{"compound": "vacant O site near the boundary between a nitrided SiO2 film and the polar faces of the 4H polytype of SiC", "system": "0.6 Å into the amorphous SiO2 from interface 2, the C face, (000-1), of 4H-SiC against nitrided SiO2, total charge 0, reaction: Si-C + H2 → Si-H + H-C", "method": "r2SCAN+rVV10 + transition-state theory with a kT/h prefactor", "remark": "one path at one site in one model; may include a change elsewhere in the stack; not checked against measurements", "log10 k_−1 (k_−1 in s⁻¹, reverse step, ZPE-corrected) at 125 °C": -15.1, "log10 k_−1 (k_−1 in s⁻¹, reverse step, ZPE-corrected) at 400 °C": -3.4}